Cs2AuI [R3m]
functional: PET-MAD-S 1.6 (machine-learned potential)
remark: without LO-TO splitting
highest optical phonon frequency at Γ: 69 cm^-1